DFT results

1. rhombohedral In<sub>4</sub>GaP<sub>5</sub> [R3m, rhombohedral], (11-20) surface, 6.1 Å film: PBE E<sub>vac</sub> − E<sub>CBM</sub> 4.6 eV
2. MgZn3O4 [P3m1], (11-20) surface, 8.2 Å film: PBE average nearest-neighbor distance 1.940 angstrom, geometric slab thickness excluding atomic radii 6.603 angstrom, closest atom–atom distance 1.870 angstrom